Calculated properties

compound  case  functional  remark  initial-state energy EIS referenced to the isolated neutral passivated dangling bond and H2O(g) [eV]  ETS − [E(neutral passivated site) + E(H2O, gas)] [eV]  final-state energy relative to the isolated neutral passivated site and gas-phase H2O [eV]
interfacial Si dangling bond with two Si and one Ge neighbours at SiO2 on Si0.5Ge0.5(001) coherently strained to Si  0.8 Å into the Si0.5Ge0.5 from interface 2, total charge 0, reaction: Si-H + H2O → Si-OH + H2  hybrid DFT (HSE06)  one path at one site in one model; not checked against measurements  0.48  1.73  0.35